First-principles data

In2Ga3AlAs3P3 [#8] | rSCAN | hole eff. mass (directional harmonic avg.) 0.221 m_e
MgCdS2O8 [Amm2] | r2SCAN+D4 (remark: doubtful) | hole eff. mass (directional harmonic avg.) 2.949 m_e
GeSb2Se2Te2 [#8] | r2SCAN+rVV10 (remark: doubtful: the gap is so narrow that the bands may be inverted) | hole eff. mass (directional harmonic avg.) 0.212 m_e
ordered GaSe0.5S0.5 [#12], two-dimensional structure, 2 layers | DFT (LDA) | hole eff. mass (directional harmonic avg.) 2.884 m_e
Pb3SiGe2Cl18 [#155] | PBE+D3(BJ) | hole eff. mass (directional harmonic avg.) 3.285 m_e
ordered Mg0.5Zn0.5GeO3 [#146] | DFT-PBEsol (remark: doubtful) | hole eff. mass (directional harmonic avg.) 2.198 m_e
ScInGaN3 [Cm] | DFT-PBEsol | hole eff. mass (directional harmonic avg.) 0.702 m_e
ordered CdBiO2Br0.5Cl0.5 [#6] | PBE+D3(BJ) | hole eff. mass (directional harmonic avg.) 2.112 m_e | polycrystalline shear modulus in the Voigt-Reuss-Hill approximation 17.70 GPa | aggregate Young's modulus Y (VRH) 46.89 GPa | maximum phonon frequency at Γ (simulation cell) 531.2 cm^-1 | mixing enthalpy with respect to P21/m CdBiO2Cl and P21/m CdBiO2Br 1.205 meV atom⁻¹ | VRH Poisson's ratio 0.325